Calculated properties

| formula | space group | case | theory | result |
|---|---|---|---|---|
| Au1 Cu1 La1 Pd1 | Pmmm | - | vdW-DF3-opt1 | D(E) averaged from about 0.2 eV below to about 0.2 eV above E_F 0.621 states/eV per atom; average v_F 4.111 10⁵ m/s |
| Al1 Nb1 W1 | Imma | - | MS-PBEl | D(E) averaged from about 0.2 eV below to about 0.2 eV above E_F 0.639 states/eV per atom |
| Ca2 Pd1 Pt1 | P4/mmm | - | PBEsol | D(E) averaged from about 0.2 eV below to about 0.2 eV above E_F 0.286 states/eV per atom; average v_F 6.455 10⁵ m/s; Voigt–Reuss–Hill shear modulus 27.01 GPa; Young's modulus (Voigt–Reuss–Hill average) 72.04 GPa; C11 104.3 GPa; C12 62.51 GPa |
| SrYAl2 | Amm2 | - | WC | D(E) averaged from about 0.2 eV below to about 0.2 eV above E_F 0.642 states/eV per atom; average v_F 3.254 10⁵ m/s |
| Pt1 Ta1 | P4/nmm | (100) in-plane biaxial strain of +3%, no out-of-plane cell relaxation | HSE06 | D(E) averaged from about 0.2 eV below to about 0.2 eV above E_F 0.332 states/eV per atom; average v_F 7.343 10⁵ m/s; ΔE vs. the undeformed cell 46.15 meV atom⁻¹; average in-plane stress (tensile positive) 13.79 GPa |
| Ag1 In1 Pd1 Pt1 | I4/mmm | - | r²SCAN | D(E) averaged from about 0.2 eV below to about 0.2 eV above E_F 0.295 states/eV per atom |
| Au3 Pd1 Ta2 | P4mm | - | optB88-vdW | D(E) averaged from about 0.2 eV below to about 0.2 eV above E_F 0.662 states/eV per atom |
| Co1 Sc2 | I4/mcm | - | PBEsol | D(E) averaged from about 0.2 eV below to about 0.2 eV above E_F 1.240 states/eV per atom |